Simulation summary

- CaPt4P2 (P42/mnm): DFT-r2SCAN states at Fermi level with spin-orbit coupling 0.40 per eV per atom, cohesive energy with spin-orbit coupling 4.94 eV/atom
- kesterite SnZnAg2Te4: r²SCAN+rVV10 electrons per atom (filled shells, Sn 5p) 2.2, electrons per atom (filled shells, Te 5s) 1.8, band centre from the valence band top (filled shells, Te 5s) -11.44 eV, electrons per atom (filled shells, Te 5p) 4.6, band centre from the valence band top (filled shells, Te 5p) -2.77 eV
- La2ScZrPt2 (Ibam): DFT-r2SCAN unscreened plasma energy of free electrons 3.50 eV, least unscreened plasma energy over polarisations 3.23 eV, lowest plasmon 12.01 eV, plasmonic quality −ε1/ε2 at 633 nm 0.05, sunlight absorbed by an opaque piece 45 %, daylight through a 10 nm film 26 %
- Co3FeZr4 (I4/mmm): DFT-r2SCAN log moment slope with log volume 2.08, hydrostatic bulk modulus 131 GPa
- NpInLiCl6 (P-31c): r²SCAN+rVV10 shifted to the HSE06 gap refractive index at long wavelengths 1.92, electronic permittivity 3.70, refractive index at 589 nm 2.19, birefringence at long wavelengths 0.024, birefringence at 589 nm 0.085, onset of direct absorption at 1 per μm 2.20 eV
- CaRb2H2Cl2 (I4/mmm): r²SCAN+rVV10 distance to the next valence band 0.00 eV
- TiCr2BiO8 (Cmmm): r²SCAN+U magnetisation 0.45 T, spin polarisation at Fermi level 100 %
- TiCrTe4 (C2/m): r²SCAN+rVV10 elastic constant (C44) 17.6 GPa, elastic constant (C55) 12.1 GPa, elastic constant (C66) 21.3 GPa, elastic constant (C15) -3.4 GPa, elastic constant (C25) -2.4 GPa, elastic constant (C35) -7.5 GPa
- Pt4Sc3 (R-3): DFT-r2SCAN colour CIELAB (L*) 77, colour CIELAB (a*) 1, colour CIELAB (b*) 7, colour CIELAB (C*) 7
- Ca3Ti2O7 (I4/mmm): DFT-r2SCAN bulk modulus 167 GPa
- AgVLa2N (P4/mmm): DFT-r2SCAN interband ε2 (3 eV) 6.9, interband ε2 (5 eV) 6.6
- La3GeN (P4/mbm): r²SCAN+rVV10 reflectance (450 nm) 44 %, reflectance (550 nm) 44 %, reflectance (633 nm) 42 %, reflectance (650 nm) 42 %
- PtGeO4 (P2/m): DFT-r2SCAN bulk modulus 248 GPa
- RhHf6As2 (P-62m): DFT-r2SCAN bulk modulus 146 GPa
- GaNiLaN (P4/nmm): DFT-r2SCAN states at the Fermi level 0.34 per eV per atom
- KCsB8O12F2 (P321): DFT-r2SCAN mean Bader charge (Cs) 0.93 e, mean Bader charge (K) 0.91 e, mean Bader charge (B) 2.44 e, mean Bader charge (O) -1.64 e, mean Bader charge (F) -0.87 e
- Tl2B12H12 (Fm-3): DFT-r2SCAN electrons per atom (filled shells, H 1s) 0.9, band centre from the valence band top (filled shells, H 1s) -2.93 eV
- CoScBN (P4/nmm): DFT-r2SCAN (remark: metallic, and in good metals electrons carry most of the heat) bulk over shear modulus 1.81, longitudinal sound speed 8.57 km/s, transverse sound speed 4.83 km/s, mean sound speed 5.37 km/s, Debye temperature 744 K, minimum lattice thermal conductivity 2.2 W/(m K)
- Y2CuTiS5 (Cmc21): DFT-r2SCAN energy above hull 67 meV/atom, cohesive energy 5.31 eV/atom, density 4.43 g/cm³
- ZnPtIr2Sc4 (R-3m): DFT-r2SCAN (remark: metallic, and in good metals electrons carry most of the heat) bulk over shear modulus 2.49, longitudinal sound speed 4.74 km/s, transverse sound speed 2.42 km/s, mean sound speed 2.71 km/s, Debye temperature 313 K, minimum lattice thermal conductivity 0.80 W/(m K)
- GdTmAg2O4 (P-3m1): DFT-r2SCAN (remark: 4f levels left out) energy above hull 13 meV/atom, density 7.65 g/cm³, net moment without the 4f moments of Tm 0.00 μB per formula unit
- Cs3HI2 (P-3m1): r²SCAN+rVV10 formation energy -1.24 eV/atom
- In2Mg2SeS4 (P-3m1): r²SCAN+rVV10 electron density of states mass 0.21 m_e, effective density of conduction states at 300 K 2.3e+18 per cm³, distance to the next conduction band 0.68 eV, hole mass 1.6 m_e, hole density of states mass 3.3 m_e, effective density of valence states at 300 K 1.5e+20 per cm³
- TaUNa2O6 (P4mm): r²SCAN+U energy above hull 69 meV/atom, density 6.60 g/cm³